Computed values

HSE06 gives rhombohedral Sc4InGaAl2O12 (R3) (remark: doubtful: it includes the strain energy of another functional's geometry) a formation energy referenced to the R3 phases of Sc2InAlO6 and Sc2GaAlO6 of -8.110 meV atom⁻¹.